Computed values

RPBE-D3//r2SCAN+rVV10 run on CF2 adsorbed on H-terminated Ge(110), with one H on each top Ge atom, coverage 0.74 per nm², reacted: CHF2 (with H from the surface, on Ge) (remark: not checked against measurements; other products may be lower) finished: adsorption energy of the reacted state relative to the gas-phase molecule (negative if exothermic) = -2.40 eV
r2SCAN on HSE06 geometries run on InP, N on the P site paired with P on the In site, charge +1, spin 1/2, about C3v symmetry, nucleus: P with 4 In at 2.55 to 2.56 Å, 3.71 Å from the atom with the most spin, mean of 3 alike (remark: this charge is never the stable one) finished: Voronoi spin population of the atom = 0.024 electrons
LAK on r2SCAN geometries run on a-InGaZnO4, H atom (neighbours Zn at 1.72 Å (which has 3 O), In at 1.99 Å (5 O); nearest O at 2.60 and 2.85 Å) at an O vacancy holding one H (charge 0; as H on metal; the missing O was bonded to 3 In and 1 Zn; nearest metals Zn at 1.8 Å, In at 2.2 Å, In at 2.4 Å, In at 2.4 Å and Ga at 3.7 Å) (remark: a learned potential made the glass; it may ionize in a larger cell; this form is never the stable one in HSE06) finished: s-projected atomic spin population (PAW sphere) = 0.022 electrons
RPBE//r2SCAN+rVV10 run on NiCl2(10-14) plus one NiCl2 unit, reaction Ni* + Cl* + HI(g) → NiI* + HCl(g) at the added Ni atom (originally bonded to 4 Cl), A = 1.44 nm² per surface cell (remark: not checked against measurements; its electronic state is in doubt) finished: ΔE_uptake of the ligand = -0.33 eV
rev-vdW-DF2 run on Ir(CH2CHCH2)(CO)2(a) → Ir(CH2CHCH2)(CO)(a) + CO(a) on the iridium (100) surface (remark: this method missed its lab check) finished: transition-state energy relative to the adsorbed reactant = 0.07 eV
RPBE on rescaled rev-vdW-DF2 geometries run on atomic hydrogen incorporated interstitially just below the (100)-oriented Pd surface, H in its lowest-energy position at 2.15–4.3 Å depth, 1.6 atoms nm⁻² finished: ΔE_abs for ½ H2(g) → H(abs) (exothermic negative) = 0.06 eV
DFT-r2SCAN run on Si, substitutional O impurity, total magnetization (μB): 0 for q = 0, 1 for q = -1 (remark: it has rearranged away from the named sites; such energies were too low in their lab check) finished: E_abs for electron photoemission to the conduction band from q = -1 (vertical) = 0.26 eV, vertical luminescence energy for valence-band hole capture, initial defect charge -1 = 0.52 eV, E_opt (vertical), hole photoionization to the valence band from charge 0 = 0.73 eV
PBEsol ΔSCF on HSE06 geometries run on a-ZrO2/a-Al2O3 stack, O atom (bonded to 3 Al at 1.76 to 1.90 Å; 2.8 Å from the defect's centre; 2.7 Å into the amorphous Al2O3 from the interface) at an O vacancy (charge +2; 4.2 Å into the amorphous Al2O3 from the interface) in a stack (remark: atoms' shifts narrowly missed their lab check; one small model of the interface; includes a wider rearrangement of the stack; includes this model's interface dipole) finished: O 1s BE shift (reference: mean peak position inside the amorphous ZrO2, defect absent) = 1.66 eV, O 1s initial-state shift with respect to the average binding energy in the interior of the amorphous ZrO2 without the defect = 0.56 eV, screening contribution to the O 1s binding-energy shift with respect to the average inside the a-ZrO2 without the defect = 1.10 eV
HSE06 on r2SCAN geometries run on amorphous Ga-Zn oxide (Ga:Zn = 1:5), Zn atom (bonded to 4 O; 2.62 Å from the defect) at interstitial H (charge +1; as a hydroxyl; nearest metals Zn at 2.4 Å, Zn at 2.5 Å, Zn at 2.5 Å, Zn at 2.6 Å and Zn at 2.6 Å) (remark: such values missed their lab check; a learned potential made the glass) finished: C_Q(⁶⁷Zn) = -19.9 MHz
r2SCAN on HSE06 geometries run on 4H-SiC, C on the Si site paired with S on the C site, 4H polytype, charge +1, spin 1/2, on the hexagonal site of C and the quasi-cubic site of Si, about Cs symmetry, nucleus: Si with 4 C at 1.87 to 1.90 Å, 2.63 Å from the atom with the most spin finished: Voronoi spin population of the atom = 0.027 electrons
r2SCAN+rVV10 with HSE06 band edges run on 2H-MoSe2 in P63/mmc, Sr on Mo's site (remark: not converged with the cell's size; such peaks were too low in GaN) finished: emission maximum assuming radiative hole capture by a center of charge -2 = 0.86 eV
harmonic transition-state theory on optB88-vdW//rev-vdW-DF2 run on dissociation of adsorbed Nb(CH3)3Cl2 into Nb(CH3)3Cl* and Cl* on Si-terminated NbSi2(10-12) bearing 3.3 N(CH3)2 per nm², lateral cell area: 1.53 nm² (remark: the same calculation in rev-vdW-DF2 missed its lab check on clean surfaces' barriers; the layer rearranges into a higher form than its reference, and a lower one may exist; the surface itself rearranges; the search may have missed a lower arrangement of the layer; may be too fast, as any rise to the separated fragments isn't counted) finished: log10 k_fwd (s⁻¹) at 200 °C = 13.0, log10 k_fwd (s⁻¹) at 300 °C = 13.1, log10 k_fwd (s⁻¹) at 400 °C = 13.1
PBEsol on HSE06 geometries run on HfO2/SiO2 on Si(110), interstitial H (charge +1; 1.5 Å into the amorphous SiO2 from the Si/SiO2 interface at the channel's lower face; nearest its centre are H at 0.0 Å, O at 1.0 Å and O at 2.0 Å) in a stack (remark: atoms' shifts narrowly missed their lab check; one small model of the interface) finished: initial-state shift in the 2p binding energy of one silicon atom caused by the defect centered 2.9 Å away = 0.42 eV, mean initial-state Si 2p core-level shift (CLS) in binding energy due to the defect for 2 atoms at 3.2 Å from its centre = 0.41 eV, defect-induced ΔEB(O 1s) (initial state, one atom 3.2 Å from the defect center, lower of 2 distinct values there) = 0.25 eV, defect-induced O 1s XPS binding energy shift in the initial-state approximation for the one atom of the higher-valued of 2 types located 3.2 Å from the center of the defect = 0.63 eV, initial-state shift in the 1s binding energy of one oxygen atom caused by the defect centered 3.4 Å away = 0.72 eV, initial-state shift in the 1s binding energy of one oxygen atom caused by the defect centered 3.7 Å away = 0.35 eV
DFT-HSE06 run on As on Si's site near the interface of SiO2 on Si0.75Ge0.25(001) strained to Si, interface 1, depth 1.2 Å into a-SiO2, 4 oxygen neighbors (remark: one site in one model; this method missed its lab check) finished: isotropic HFCC (29Si) of the atom with the largest spin population, charge state 0 = -578.1 MHz
DFT-r2SCAN run on In-Ga-Zn oxide (amorphous, 1:3:6 metal atomic ratio), O atom (bonded to 1 In, 2 Ga and 1 Zn; 3.92 Å from the defect) at an O vacancy holding one H (charge +1; as H on metal; the missing O was bonded to 3 In and 1 Zn; nearest metals In at 2.2 Å, In at 2.5 Å, Zn at 2.5 Å, In at 2.5 Å and In at 3.0 Å) (remark: not checked against measurements; a learned potential made the glass; without the cell's charged background, about 0.2 eV higher per unit of positive charge; with the core hole its sign may differ) finished: initial-state O 1s core-level shift (CLS) from the mean O binding energy in the defect-free film = 0.99 eV, initial-state contribution to the O 1s binding energy shift, referenced to the same atom with no defect present = 0.08 eV
DFT-HSE06 run on AlN, Hf on the Al site paired with Zr on the Al site, charge +1, spin 1/2, about C1 symmetry, nucleus: Al with 4 N at 1.88 to 1.90 Å, 5.43 Å from the atom with the most spin, mean of 2 alike finished: e²qQ/h of ²⁷Al = 2.53 MHz, quadrupolar asymmetry parameter ηQ = 0.11, Voronoi spin population of the atom = 0.004 electrons, s-projected spin magnetization within the atom's PAW sphere = 0.001 electrons, spin-up minus spin-down p occupation in the atom's PAW sphere = 0.001 electrons
RPBE on r2SCAN geometries run on WN in Pm-3m, dissolved Sc, rich limits set by the pure elements or spontaneous vacancies, ignoring other compounds (remark: not checked against measurements; this route is in doubt) finished: equilibrium activation energy for diffusion by the interstitial mechanism, relative to its most stable site (W-rich limit) = 6.87 eV, equilibrium activation energy for diffusion by the interstitial mechanism, relative to its most stable site (N-rich limit) = 6.87 eV
BEEF-vdW on rev-vdW-DF2 geometries run on clean Rh(111) single-crystal surface, ordered monolayer of the sulfonic acid C4H10O3S (R-SO3H → RSO3* + ½ H2, R = butyl), grafting density 4.6 molecules/nm², 2 per simulation cell (remark: not checked against measurements) finished: SAM formation energy per molecule vs the unfunctionalized surface and gas-phase precursor (negative if exothermic) = -0.85 eV, work function of the bare surface = 5.36 eV
r2SCAN on PBEsol geometries run on Ru2Al3 in I4/mmm, randomly placed Ru atoms on Al sites, 3.0 per 100 lattice sites, or 5% of the Al sites, begun with parallel moments (remark: this functional tends to overestimate metals' moments; relaxed without spin) finished: DOS at EF = 0.33 states/(eV atom)
DFT-r2SCAN run on Zr at the Ir/TiN coincidence phase boundary with (111) planes facing each other and Ti-terminated TiN, 1.02 nm² of interface per solute atom, surface cell ratio 16:13, relative rotation 13.9°, residual TiN strain 0.8% / 0.8% (remark: not checked against measurements; an idealized interface, with no sites tried inside the TiN; the conductor would break within itself first) finished: solute segregation energy to the free TiN fracture surface relative to a substitutional site in bulk Ir (negative if bound) = 2.94 eV
r2SCAN on r2SCAN+rVV10 geometries run on Si0.5Ge0.5(100)-p(2×2) (clean, asymmetric-dimer model), F atom (in F3S; bonded to S; F-S 1.60 Å) of reacted SF6 (split into F3S (on Ge), F (on Ge) and 2 × F (on Si)), surface coverage 0.82 nm⁻² (remark: one random arrangement of the alloy; other products may be lower; less sure, as electrons probably drifted into a level that the hole pulls down) finished: Bader charge of F with the core hole (hole charge included) = 0.01 e, Bader electron gain ΔN of the adsorbate in response to core ionization (overestimates the transferred charge) = 0.42
DD-r2SCAN run on β-Si3N4 in #176, vacancy on the N sublattice paired with a H interstitial, N site type: 3 × Si at mean 1.74 Å, spin polarization 0 μB at q = 0 and 1 μB at q = -1, metastable minimum used for q = 0 (remark: one charge is never the lowest (negative U); one vibration describes it poorly; such values missed their lab check) finished: S (q = 0, from the q = -1 geometry) = 29, effective phonon energy at charge 0, 0/-1 configuration coordinate = 49 meV, S (q = -1, from the q = 0 geometry) = 31, effective phonon energy at charge -1, 0/-1 configuration coordinate = 43 meV, photoluminescence linewidth at 0 K for recombination of a conduction-band electron with the defect in charge state 0 = 0.56 eV, full width at half maximum of the emission band at 0 K for hole capture at charge -1 = 0.55 eV
harmonic transition-state theory on RPBE//rev-vdW-DF2 run on the reaction TiCpCl3* → TiCl3* + (Cp)* on Al-terminated Al3Ti(110) precovered with 7.1 CH3 per nm², 1.4 nm² cell (remark: the layer has a lower arrangement that the search missed; the program warned about an electronic state; the layer rearranges into a lower form than its reference; the search may have missed a lower arrangement of the layer; the layer is metastable; only an estimate, as no saddle converged; may be too fast, as any rise to the separated fragments isn't counted) finished: base-10 logarithm of the reaction probability per incident gas molecule at 300 °C, if not blocked by the layer = -50.4
DFT-HSE06 run on MgO, diffusion of interstitial Co, path: the lowest for long-range travel, charge +1 (remark: not checked against measurements) finished: diffusion energy barrier = 0.29 eV
ωB97X-D3(BJ) run on transition state of the gas-phase silylation Rh(hfac)(CO)2 + SiHCl3 → Rh(SiCl3)(CO)2 + Hhfac, singlet path, step 2 of 2; Hhfac: hexafluoroacetylacetone (enol), hfac: hexafluoroacetylacetonate finished: imag. freq. (abs. value) = 85 1/cm, Rh···H separation in the additional bonding contact between the reactants = 1.50 angstrom, Mayer bond index of the additional Rh–H bond joining the two reactants = 0.83, net Hirshfeld charge on the first reactant moiety = 0.07 e
DFT-r2SCAN run on amorphous In-Ga oxide (In:Ga = 1:5), O atom (bonded to 1 In and 2 Ga; 2.89 Å from the defect) at an O vacancy holding one H (charge -1; as H on metal; the missing O was bonded to 3 Ga; nearest metals Ga at 1.8 Å, Ga at 1.8 Å, Ga at 2.0 Å, Ga at 3.3 Å and Ga at 3.6 Å) (remark: not checked against measurements; a learned potential made the glass; metals trap two of the electrons, and in HSE06 such forms are almost never as stable as charge +1; without the cell's charged background, about 0.2 eV higher per unit of positive charge; with the core hole its sign may differ) finished: initial-state O 1s core-level shift (CLS) from the mean O binding energy in the defect-free film = -0.18 eV, initial-state contribution to the O 1s binding energy shift, referenced to the same atom with no defect present = -0.19 eV
r2SCAN on HSE06 geometries run on ZnO, Os on the Zn site, charge +1, spin 3/2, about Cs symmetry, nucleus: O with 4 Zn at 1.97 to 1.98 Å, 3.44 Å from the atom with the most spin (remark: the ground state is unsure; in a test radical the isotropic part was over 25% off the all-electron value) finished: a_iso(¹⁷O) = -11.5 MHz, electron–nuclear dipolar coupling constant T for ¹⁷O (A∥ = A_iso + 2T) = -1.55 MHz
DFT-r2SCAN run on diffusion of the interstitial O along the coincidence interface of NiAl(110) with N-terminated wurtzite AlN(000-1), matched at 8:11 surface cells, rotated by 12.4°, AlN strained by 3.7% and -2.7% (remark: this method missed its lab check; an idealized interface; some host atoms leave their sites in the lowest form) finished: migration barrier Em, [001] direction = 2.10 eV, migration barrier Em, [1-10] direction = 1.35 eV, excess migration barrier over bulk for the easiest direction = 1.29 eV, migration barrier in the easiest direction minus the bulk's, plus the segregation energy = -1.72 eV
rev-vdW-DF2 run on clean h-La2O3(0001) surface, ordered monolayer of the sulfonic acid C18H38O3S (R-SO3H → RSO3* + H*, R = octadecyl, H* on a surface anion), grafting density 4.99 molecules/nm², 2 per simulation cell (remark: this kind of calculation missed its lab check; such tilts were far too large; includes a rearrangement of the surface) finished: average tail tilt angle from the surface normal = 39 deg
HSE06 on r2SCAN geometries run on amorphous Ga-Zn oxide (Ga:Zn = 1:1), O atom (bonded to 1 Ga and 2 Zn; 3.47 Å from the defect) at an O vacancy (charge 0; the missing O was bonded to 4 Zn; nearest metals Zn at 1.8 Å, Zn at 1.8 Å, Zn at 1.9 Å, Zn at 3.0 Å and Ga at 3.3 Å) (remark: such values missed their lab check; a learned potential made the glass) finished: C_Q(¹⁷O) = 3.93 MHz
ωB97X-D3(BJ) run on gas-phase abstraction Co(EtCp)2 + H → Co(cyclo[C(CH2CH2)CHCHCHCH])(EtCp) + H2 (remark: a species has a lower, rearranged form) finished: entropy of reaction at 298 K and 1 bar = 29.0 J/(mol K), ZPE contribution to the enthalpy of reaction = -13.8 kJ mol⁻¹
ωB97M-V/SMD//B3LYP-D4 run on aqueous-phase TS1 for cleavage of the Ti-O bond of the TiO2 cluster model Ti(OH)F2-OTi(OH)3 by H2O2, with the O-O bond of H2O2 conserved, 3 further explicit waters, etchant at 1 mol/L, a path on which the metal first binds the new group; at this point: Ti-O forms finished: Wiberg bond index of the Ti–O bond to the leaving group = 0.75, central Ti atomic charge (IAO) = 1.57 e, q_IAO(leaving O) = -0.71 e, Wiberg bond index (WBI) for the incipient Ti–O bond = 0.04